SrZnOTe (#186) by r²SCAN -> lattice parameter a 4.184 angstrom, c-axis lattice parameter 12.37 angstrom
Ti$_{2}$Mo$_{3}$Si$_{3}$ (#15), Ag$_{\mathrm{Ti}}$, 1 in 8 by r²SCAN -> lattice parameter a 10.91 angstrom, unit-cell edge length b 9.682 angstrom, c-axis lattice parameter 4.948 angstrom, mean distance between the dopant and its 15 nearest neighbours 2.921 angstrom, change in cell volume per atom 0.345 %
Hf3TiN4 (P4/mmm), O substituting for N (next to 2 Hf and 4 Ti), 1 in 16 by r²SCAN -> lattice parameter a 3.167 angstrom, c-axis lattice parameter 8.924 angstrom, mean distance between the dopant and its 6 nearest neighbours 2.337 angstrom, change in cell volume per atom 0.226 %
double perovskite Ba$_{2}$EuNbO$_{6}$ (#87), Mo$_{\mathrm{Nb}}$, 1 in 4 by GGA-PBEsol -> lattice parameter a 5.946 angstrom, c-axis lattice parameter 8.561 angstrom, mean distance between the dopant and its 6 nearest neighbours 1.929 angstrom, change in cell volume per atom 0.098 %
HfTiPt$_{2}$Se$_{8}$ (#10) by r2SCAN+D3(BJ) -> lattice parameter a 6.378 angstrom, unit-cell edge length b 3.684 angstrom, c-axis lattice parameter 11.52 angstrom
FrLuS$_{2}$ (#194), Hf$_{\mathrm{Lu}}$, 1 in 8 by GGA-PBEsol -> lattice parameter a 3.933 angstrom, c-axis lattice parameter 16.09 angstrom, mean distance between the dopant and its 6 nearest neighbours 2.596 angstrom, change in cell volume per atom -1.680 %
NbPd (P4/mmm) by r²SCAN -> lattice parameter a 2.799 angstrom, c-axis lattice parameter 4.110 angstrom, mass density 10.28 g cm⁻³, average nearest-neighbor distance ⟨d$_{NN}$⟩ 2.799 angstrom, shortest interatomic distance 2.799 angstrom
Li$_{2}$YScSe$_{4}$ (#10) by r²SCAN -> lattice parameter a 6.840 angstrom, unit-cell edge length b 3.963 angstrom, c-axis lattice parameter 6.865 angstrom